Formula & Space group & System & experiment & Method & Remark & Result \\
\hline
tetragonal LaRhGe$_{3}$ & I4mm & - & - & DFT-PBEsol & - & mean linear thermal expansion coefficient at 300 K (full QHA, PBEsol) 10.6 10⁻⁶/K; PBEsol percentage of the other modes' thermal expansion cancelled at 300 K by phonons that stiffen on expansion 0.0 % \\
rhombohedral NaMnPO$_{4}$ & R$\bar{3}$ & transition: Néel & - & r2SCAN+U fit to orders, Monte Carlo & - & T_N (fit to magnetic configurations) 123 K \\
ScMn6GaGe5 & P-6m2 & - & - & DFT-r2SCAN & - & mass density 7.21 g/cm3; signed distance to the hull of all other phases (positive above) 15 meV/atom; crystal binding energy relative to isolated atoms 3.79 eV/atom; DOS at the Fermi level 0.38 per eV per atom \\
tetragonal IrPtCu$_{2}$Zn$_{4}$ & P4/mmm & - & - & DFT-r2SCAN & - & magnetic moment per atom 0.0 μB/atom \\
SnSe & P63mc & - & SnSe (Pnma): density = 6.17 g/cm³ (273 K), cohesive energy = 619 kJ/mol, or 3.21 eV per atom (heats of formation) & DFT-r2SCAN & - & mass density 5.13 g/cm3; crystal binding energy relative to isolated atoms 3.27 eV/atom \\
LiBO2 & P-4m2 & - & LiBO2 (phase not stated): density = 2.18 g/cm³ (298 K, monoclinic) & DFT-r2SCAN & - & mass density 2.94 g/cm3; crystal binding energy relative to isolated atoms 5.76 eV/atom \\
orthorhombic As$_{2}$PoTe$_{2}$ & Pnma & - & - & r2SCAN+rVV10 & the crystal is unstable & energy release (−ΔE) on reactive uptake of O$_{2}$ 4.56 eV per molecule \\
Na2NiTcO4 & P2/c & - & - & r2SCAN+U & - & mass density 5.15 g/cm3; signed distance to the hull of all other phases (positive above) -8 meV/atom \\
hexagonal SrAuGe & P$\bar{6}$m2 & no spin & - & DFT-r2SCAN & - & G-modulus 27 GPa; Young modulus 70 GPa \\
BeF2 & I-42d & - & BeF2 (amorphous, glass): density = 1.99 g/cm³; BeF2 (phase not stated): cohesive energy = 5.13 eV per atom (heats of formation) & DFT-PBE & - & mass density 1.89 g/cm3; signed distance to the hull of all other phases (positive above) -1926 meV/atom; crystal binding energy relative to isolated atoms 5.27 eV/atom \\
KIr4B4 & P42/n & - & - & DFT-PBE & - & calculated energy gap 0.0 eV \\
tetragonal Ag$_{2}$Se & P4/nmm & - & Ag2Se (β, orthorhombic, P212121): band gap = 0.15 eV (bulk) & r2SCAN+D4 & - & calculated minimum direct band gap 1.83 eV \\